Simulation summary

r²SCAN ΔSCF on r²SCAN+rVV10 geometries run on bare NiAl (110) substrate, surface Al atom (bonded to 6 Ni and 2 Al, and to C and Al of the adsorbate; 0.3 Å above the adsorbate-free surface's top heavy atom) beside intact adsorbed AlMe3, coverage = 1.08/nm2 (remark: its lab check passed, but had no case like this) finished: core-level Al 2p3/2 binding-energy shift (relative to the substrate's own line) = 0.27 eV, initial-state part of the Al 2p3/2 shift (relative to the substrate's own line) = 0.33 eV, final-state (screening) part of the Al 2p3/2 shift (relative to the substrate's own line) = -0.06 eV
PBEsol ΔSCF on r²SCAN+rVV10 geometries run on bare α-Al₂O₃ (0001) substrate, surface Al atom (bonded to 3 O, and to Br of the adsorbate; 0.5 Å above the adsorbate-free surface's top heavy atom) beside reacted HBr (split into Br (on Al) and H (on O)), coverage = 0.73/nm2 (remark: its lab check passed, but had no case like this; other products may be lower) finished: core-level Al 2p3/2 binding-energy shift (relative to the substrate's own line) = 0.09 eV
r²SCAN ΔSCF on r²SCAN+rVV10 geometries run on Ir(111) surface with a 1/4 ML (2×2) oxygen overlayer in fcc hollow sites, Al atom (bonded to O and 2 C, and to O of the surface) of intact adsorbed AlMe2(OiPr), coverage = 0.98/nm2 (remark: not checked against measurements; at best metastable, as a reacted form is lower) finished: core-level Al 2p3/2 binding-energy shift (relative to Al bonded to O and 2 C in gaseous AlMe2(OiPr), after adding the adsorbate-free surface's work function) = -1.40 eV, initial-state part of the Al 2p3/2 shift (relative to Al bonded to O and 2 C in gaseous AlMe2(OiPr), after adding the adsorbate-free surface's work function) = 0.59 eV, final-state (screening) part of the Al 2p3/2 shift (relative to Al bonded to O and 2 C in gaseous AlMe2(OiPr), after adding the adsorbate-free surface's work function) = -1.99 eV
PBEsol ΔSCF on r²SCAN+rVV10 geometries run on amorphous InGaZnO₄ surface with OH at an areal density of 6.9 nm⁻², Al atom (bonded to 3 Cl, and to O of the surface) of intact adsorbed AlCl3, coverage = 0.86/nm2 (remark: not checked against measurements; one small patch, and a learned potential made the glass; the surface is metastable, as it has a lower form; a bond of the surface opens) finished: core-level Al 2p3/2 binding-energy shift (relative to Al bonded to 3 Cl in gaseous AlCl3) = -3.17 eV
r²SCAN ΔSCF on r²SCAN+rVV10 geometries run on bare RuAl (110) substrate, surface Al atom (bonded to 8 Ru and 6 Al; 2.1 Å below the surface's top heavy atom; one of 8 alike) (remark: its lab check passed, but had no case like this) finished: core-level Al 2p3/2 binding-energy shift (relative to the substrate's own line) = 0.06 eV, initial-state part of the Al 2p3/2 shift (relative to the substrate's own line) = 0.04 eV, final-state (screening) part of the Al 2p3/2 shift (relative to the substrate's own line) = 0.02 eV
PBEsol ΔSCF on r²SCAN+rVV10 geometries run on bare AlN (10-10) substrate, surface Al atom (bonded to 3 N, and to C of the adsorbate; 0.1 Å below the adsorbate-free surface's top heavy atom) beside reacted SiMe4 (split into C3H9Si (on Al and N) and CH3 (on Al)), coverage = 1.08/nm2 (remark: its lab check passed, but had no case like this; other products may be lower) finished: core-level Al 2p3/2 binding-energy shift (relative to the substrate's own line) = 0.65 eV
PBEsol ΔSCF on r²SCAN+rVV10 geometries run on (101) face of alpha-cristobalite SiO₂ carrying 4.9 hydroxyls per square nanometre as single silanols, Al atom (in C9H23Al2O2; bonded to 2 O and C, and to O of the surface) of the adsorbed product of the step O-SiMe3* + [AlMe2(OiPr)]2 → O-Al2Me3(OiPr)2* + SiMe4 (earlier: SiMe3(NMe2) binds at O-H and loses NMe2 as HNMe2), coverage = 0.61/nm2 (remark: not checked against measurements; the product may have lower forms) finished: core-level Al 2p3/2 binding-energy shift (relative to Al bonded to 2 O and 2 C in gaseous [AlMe2(OiPr)]2) = 0.61 eV
PBEsol ΔSCF on r²SCAN+rVV10 geometries run on gaseous triisopropoxoaluminium (Al(OiPr)3), Al atom (bonded to 3 O), isolated gas-phase molecule (remark: its lab check passed, but lacked some of these elements) finished: core-level Al 2p3/2 binding-energy shift (relative to Al bonded to 3 Cl in gaseous AlCl3) = -2.69 eV
PBEsol ΔSCF on r²SCAN+rVV10 geometries run on bare Si₀.₅Ge₀.₅(100) in the p(2×2) buckled-dimer reconstruction, Al atom (in C4H10Al; bonded to 2 C, and to Ge of the surface) of reacted AlEt3 (split into C4H10Al (on Ge) and C2H5 (on Si)), coverage = 0.82/nm2 (remark: not checked against measurements; one random arrangement of the alloy; other products may be lower) finished: core-level Al 2p3/2 binding-energy shift (relative to Al bonded to 3 C in gaseous AlEt3) = -0.99 eV
r²SCAN ΔSCF on r²SCAN+rVV10 geometries run on adsorbate-free W(110), Al atom (in C2H6Al; bonded to 2 C, and to 4 W of the surface) of the adsorbed product of the step AlMe3 → AlMe2* + Me*, coverage = 0.88/nm2 (remark: not checked against measurements; the product may have lower forms) finished: core-level Al 2p3/2 binding-energy shift (relative to Al bonded to 3 C in gaseous AlMe3, after adding the adsorbate-free surface's work function) = -2.26 eV, initial-state part of the Al 2p3/2 shift (relative to Al bonded to 3 C in gaseous AlMe3, after adding the adsorbate-free surface's work function) = 1.17 eV, final-state (screening) part of the Al 2p3/2 shift (relative to Al bonded to 3 C in gaseous AlMe3, after adding the adsorbate-free surface's work function) = -3.43 eV